Na (Fm-3m): theory against experiment

### Lattice constant a
| source | value | notes |
|---|---|---|
| r²SCAN | 5.324 Å | calculated |
| GGA-PBEsol | 5.257 Å | calculated |
| experiment | 5.339 Å | fcc, 78 K, induced by plastic deformation at -253 C |
| experiment | 5.35 Å | A1, incomplete transformation by working at -253 C |